Simulation summary

transition-state theory on HSE06-D3(BJ)//r2SCAN+rVV10 with a ωB97M-V cluster correction predicts that the etch step (*O)SiF3 + CHF3(g) → *OCHF2 + SiF4(g) (CHF3 breaking the last Si-O back bond; once the site has reacted with 2 HF) on α-cristobalite SiO₂(101) slab terminated with F at an areal density of 4.9 nm⁻² (1.63 nm² cell) (remark: r2SCAN+rVV10 missed its lab check on barriers) has a log10 of the reaction rate per free site in s⁻¹ from the gas phase at 1 Torr and 25 °C of -42.2, a log10 of the reaction rate per free site in s⁻¹ from the gas phase at 1 Torr and 250 °C of -23.8, a log10 of the reaction rate per free site in s⁻¹ from the gas phase at 1 Torr and 600 °C of -13.7, a log10 of the rate constant in s⁻¹ for passage from the adsorbed state through the TS at 25 °C of -33.7 and a log10 of the rate constant in s⁻¹ for passage from the adsorbed state through the TS at 250 °C of -14.5.
transition-state theory on ωB97M-V//r2SCAN+rVV10 gives the etch step (*Ge)2(*GeH)SiH + HCl(g) → (*Ge)(*GeH)SiHCl + *GeH (HCl breaking the Si-Ge back bond; Ge in place of three of the site's Si neighbours) on Si(100)-(2×1):H with one H on each dimer atom (1.18 nm² cell) (remark: r2SCAN+rVV10 missed its lab check on barriers; a lower path may exist; other bonds change too) a log10 of the reaction rate per free site (s⁻¹) from the gas at 1 Torr and 25 °C of -18.1, a log10 of the reaction rate per free site (s⁻¹) from the gas at 1 Torr and 250 °C of -9.1, a log10 of the reaction rate per free site (s⁻¹) from the gas at 1 Torr and 600 °C of -4.2, a lg(k/s⁻¹) at 25 °C, reactant already adsorbed of -11.8 and a lg(k/s⁻¹) at 250 °C, reactant already adsorbed of -1.8.